According to DFT (PBEsol), a sheet of C (-1% biaxial strain in its plane) has a mean in-plane 2D stress (positive = tensile) of -4.484 N/m.
According to DFT (PBEsol), a free-standing 2D crystal of SnSeTe (in-plane strain: +3.6%, biaxial) has a mean in-plane 2D stress (positive = tensile) of 1.975 N/m and a density of states within about 0.2 eV of the Fermi energy of 0.290 states/eV per atom.